Computed values

| compound | symmetry | system | functional | heat of formation [eV/atom] |
|---|---|---|---|---|
| CsK4CuO3 | P4/mmm | spin-unpolarized | r2SCAN meta-GGA | -1.16 |